DFT results

Calculations on the N_O–Na_Mg complex in MgO (#225) (defect charge +3, electron spin 1/2, point symmetry ~C1) with r2SCAN on HSE06 geometries yield a sum of Mg atomic spin populations of 0.04 electrons, a sum of N atomic spin populations of 0.53 electrons, a sum of Na atomic spin populations of 0.00 electrons and a sum of O atomic spin populations of 0.44 electrons.